Simulation summary

| Formula | System | Method | Binding energy (Si(Hf)^{0} + Sr(Hf)^{-2} ⇌ (Si(Hf)-Sr(Hf))^{-2}, positive means attraction) [eV] |
|---|---|---|---|
| monoclinic hafnium(IV) oxide | Hf-site Si complexed with Hf-site Sr | PBE0 | 0.99 |